compound, symmetry, system, method, remark, result
CoFe4Ge2, "R-3m, #166", "Fe-site Au (next to 3 Co, 7 Fe and 4 Ge), 1/16 substitution", DFT (r2SCAN), -, ΔE_sub 0.86 eV
Pt5RhY2, "Pbam, #55", "neutral Pt-on-Y antisite, 32-atom cell, chemical potentials of the pure elements", DFT (PBEsol), -, ΔEf 4.03 eV
Pb2KRbSb2, "Cm, #8", -, HSEsol+SOC, -, calculated energy gap 0.28 eV
Ru4MoHf5(110) slab, "P4/mmm, #123", 4.5 Å slab, DFT (r2SCAN), -, average DOS within approximately ±0.2 eV of the Fermi level 0.684 states/eV per atom
AuPd2Y2(100) slab, "P4/mbm, #127", 3.7 Å slab, DFT (r2SCAN), doubtful, average DOS within approximately ±0.2 eV of the Fermi level 0.927 states/eV per atom
NbZr2(100) slab, "P4/nmm, #129", 8.3 Å slab, r2SCAN+SOC, -, average DOS within approximately ±0.2 eV of the Fermi level 1.313 states/eV per atom
Sn2GaCuO6, "R3, #146", -, DFT (r2SCAN), -, average DOS within approximately ±0.4 eV of the Fermi level 0.593 states/eV per atom
AlAuS2, "C2/c, #15", -, r2SCAN+SOC, -, hole conductivity effective mass (directional harmonic mean) 0.451 m_e